{"compound": "LuYAl2O6", "space_group": "P21/m", "method": "r2SCAN", "mass density [g/cc]": 6.83, "energy relative to competing phases [meV atom⁻¹]": 8, "E_coh per atom [eV per atom]": 6.87}
{"compound": "SnGaInHgP4", "space_group": "I-4, tetragonal", "method": "r2SCAN+rVV10", "mass density [g/cc]": 5.47, "energy relative to competing phases [meV atom⁻¹]": 30, "E_coh per atom [eV per atom]": 3.21}
{"compound": "Ga2Yb3As2S2", "space_group": "R-3m, rhombohedral", "method": "r2SCAN", "mass density [g/cc]": 7.30, "energy relative to competing phases [meV atom⁻¹]": 31, "E_coh per atom [eV per atom]": 4.11}
{"compound": "Cs2SiTe3", "space_group": "C2/m, monoclinic", "method": "r2SCAN", "mass density [g/cc]": 4.06, "energy relative to competing phases [meV atom⁻¹]": -7, "E_coh per atom [eV per atom]": 3.00}
{"compound": "GeCl2", "space_group": "P-3m1, trigonal", "method": "r2SCAN+rVV10", "mass density [g/cc]": 3.13, "energy relative to competing phases [meV atom⁻¹]": 93, "E_coh per atom [eV per atom]": 3.10}
{"compound": "In4Ba5Se3", "space_group": "I4/mmm, tetragonal", "method": "r2SCAN", "mass density [g/cc]": 5.35, "energy relative to competing phases [meV atom⁻¹]": 52, "E_coh per atom [eV per atom]": 3.75, "density of states at the Fermi energy [per eV per atom]": 0.20}
{"compound": "orthorhombic BaGe2", "method": "r2SCAN", "mass density [g/cc]": 5.11, "energy relative to competing phases [meV atom⁻¹]": -60, "E_coh per atom [eV per atom]": 3.90, "measured": "density = 5.14 g/cm³ (orthorhombic BaSi2 type)"}
{"compound": "Sn2BaRb2O6", "space_group": "I4/mmm, tetragonal", "method": "r2SCAN", "mass density [g/cc]": 5.51, "E_coh per atom [eV per atom]": 4.40}
{"compound": "AlLiS2", "space_group": "P-4m2, tetragonal", "method": "r2SCAN+rVV10", "mass density [g/cc]": 2.11, "energy relative to competing phases [meV atom⁻¹]": 23, "E_coh per atom [eV per atom]": 4.33}
{"compound": "AgCuCdGeSe4", "space_group": "I-4", "method": "r2SCAN+rVV10", "mass density [g/cc]": 5.75, "energy relative to competing phases [meV atom⁻¹]": 13, "E_coh per atom [eV per atom]": 3.31}
{"compound": "BeGaAsTe", "space_group": "R3m", "method": "r2SCAN+rVV10", "mass density [g/cc]": 5.18, "energy relative to competing phases [meV atom⁻¹]": 14, "E_coh per atom [eV per atom]": 3.55}
{"compound": "Hg2Pt", "space_group": "P-62m, hexagonal", "method": "LDA", "mass density [g/cc]": 18.32, "energy relative to competing phases [meV atom⁻¹]": 123, "density of states at the Fermi energy [per eV per atom]": 0.32, "measured": "Hg2Pt (Hg2Pt type, tetragonal, P4/mmm): density = 15.6 g/cm³ (calculated from lattice parameters)"}